Computed values

Crystal & Case & Theory & Remark & Result \\
\hline
adsorbed BF$_{3}$ on rutile TiO$_{2}$(110) after chlorination to 2.6 terminal plus 2.6 bridging Cl per nm² & associative (non-dissociative) adsorption at 0.87 nm⁻² & HSE06-D3//r²SCAN+rVV10 & not checked against measurements; depends on the slab's thickness & adsorption energy, defined as E(adsorbate/surface) − E(surface) − E(free adsorbate) -0.71 eV \\
Sc(acac)3 adsorbed on Al/Sc-terminated Al3Sc(111) precovered with 15.3 Al per nm² & 2.03 nm² cell, acac: acetylacetonate & RPBE//rev-vdW-DF2 & the same calculation in rev-vdW-DF2 missed its lab check on clean surfaces; the surface itself rearranges; an adsorbed state may be short-lived & energy of adsorption (negative = exothermic) 0.47 eV \\
MoCl$_{4}$* on Cl-precovered Mo(321), 7.2 Cl nm⁻² & slab cell with a surface area of 1.11 nm² & RPBE//rev-vdW-DF2 & the same calculation in rev-vdW-DF2 missed its lab check on clean surfaces; the layer rearranges into a higher form than its reference, and a lower one may exist; an adsorbed state may be short-lived; it may split as it lands & energy of adsorption (negative = exothermic) 0.21 eV; adsorption energy difference from the bare surface (positive if weaker) 4.07 eV \\
(CH3)2NNH2 on Cl-precovered Ir(111) (7.8 Cl/nm²) & 1.03 nm² cell & RPBE//rev-vdW-DF2 & the same calculation in rev-vdW-DF2 missed its lab check on clean surfaces; the search may have missed a lower arrangement of the layer & energy of adsorption (negative = exothermic) 0.64 eV; adsorption energy difference from the bare surface (positive if weaker) 1.11 eV \\
O$_{2}$ adsorbate on Rh(211) precovered with ethylcyclopentadienyl at an areal density of 1.7 nm⁻² & slab cell with a surface area of 1.78 nm² & r²SCAN+rVV10//rev-vdW-DF2 & the same calculation in rev-vdW-DF2 missed its lab check on clean surfaces; it may split as it lands; the slab's lower magnetic state isn't used & energy of adsorption (negative = exothermic) -2.28 eV \\
acetic acid adsorbed on hydroxylated α-Al2O3(1-102), with 4.1 terminal OH and 4.1 bridging OH per nm² & associative (non-dissociative) adsorption at 0.82 nm⁻² & r²SCAN+rVV10 & not checked against measurements; a bond of the surface opens & adsorption energy, defined as E(adsorbate/surface) − E(surface) − E(free adsorbate) -2.07 eV \\
adsorbed SiH$_{2}$Cl$_{2}$ on NiSi(111) (mixed Ni/Si termination, Cl precoverage 6.9 nm⁻²) & slab cell with a surface area of 1.16 nm² & RPBE//rev-vdW-DF2 & the same calculation in rev-vdW-DF2 missed its lab check on clean surfaces & energy of adsorption (negative = exothermic) 0.20 eV; adsorption energy difference from the bare surface (positive if weaker) 0.00 eV \\
aniline adsorbed on fluorinated bixbyite Y2O3(111), with 9.3 F per nm² & associative (non-dissociative) adsorption at 0.52 nm⁻² & r²SCAN+rVV10 & not checked against measurements; one of several forms of this termination & adsorption energy, defined as E(adsorbate/surface) − E(surface) − E(free adsorbate) -1.13 eV \\
SiH2I2 adsorbed on Si-terminated NiSi2(111) precovered with 8.7 Cl per nm² & 1.15 nm² cell & rev-vdW-DF2 & this method missed its lab check on clean surfaces; the surface itself rearranges & energy of adsorption (negative = exothermic) -0.36 eV; adsorption energy difference from the bare surface (positive if weaker) 0.18 eV \\
adsorbed CoH(PF$_{3}$)$_{4}$ on the Si-terminated (111) surface of CoSi$_{2}$ at a preadsorbed Si coverage of 6.1 atoms nm⁻² & slab cell with a surface area of 1.49 nm² & optB88-vdW//rev-vdW-DF2 & the same calculation in rev-vdW-DF2 missed its lab check on clean surfaces & energy of adsorption (negative = exothermic) -0.92 eV; adsorption energy difference from the bare surface (positive if weaker) -0.17 eV \\
RuF5 on the mixed aluminum/ruthenium-terminated RuAl (110) surface & - & r²SCAN+rVV10//rev-vdW-DF2 & the same calculation in rev-vdW-DF2 missed its lab check; the slab's lower magnetic state isn't used & energy of adsorption (negative = exothermic) -5.55 eV; formation energy w.r.t. Ru(s) + HF(g) + H$_{2}$(g) -1.50 eV \\
Al(C$_{2}$H$_{5}$)$_{3}$/RhAl(110) adsorption system (Al/Rh-terminated, 4.0 C$_{2}$H$_{5}$/nm² preadsorbed) & slab cell with a surface area of 1.01 nm² & RPBE//rev-vdW-DF2 & the same calculation in rev-vdW-DF2 missed its lab check on clean surfaces; it may split as it lands & energy of adsorption (negative = exothermic) 1.48 eV; adsorption energy difference from the bare surface (positive if weaker) 1.64 eV \\
CO adsorbed on monolayer MoSe$_{2}$ (freestanding) & associative (non-dissociative) adsorption at 0.66 nm⁻² & HSE06-D3//r²SCAN+rVV10 & not checked against measurements & adsorption energy, defined as E(adsorbate/surface) − E(surface) − E(free adsorbate) -0.17 eV \\
CH$_{4}$ adsorption on GaN(10$\bar{1}$0) bearing Ga–NH$_{2}$ and N–H terminations, one per top atom & associative (non-dissociative) adsorption at 1.01 nm⁻² & HSE06-D3//r²SCAN+rVV10 & not checked against measurements & adsorption energy, defined as E(adsorbate/surface) − E(surface) − E(free adsorbate) -0.18 eV \\
atomic I adsorbed on Ru(0001) precovered with 1.3 cod per nm² & 1.59 nm² cell, cod: 1,5-cyclooctadiene & rev-vdW-DF2 & this method missed its lab check on clean surfaces & energy of adsorption (negative = exothermic) -3.64 eV \\
NH$_{2}$ on Si(111) terminated by one F atom per surface Si atom & associative (non-dissociative) adsorption at 0.87 nm⁻² & RPBE-D3//r²SCAN+rVV10 & not checked against measurements; an idealized termination & adsorption energy, defined as E(adsorbate/surface) − E(surface) − E(free adsorbate) -1.60 eV \\